DFT results

We ran DFT-r2SCAN on Mn solute atom at the [0001]-tilt Σ7 (21-30) symmetric GB in hexagonal close-packed Ru (one solute per 0.61 nm² of boundary area) (remark: not checked against measurements; the host has moments that may be an artifact) and found that its free-surface segregation energy from a substitutional site in bulk Ru (negative if bound) (solute at its most stable site on either fracture surface) is -1.18 eV.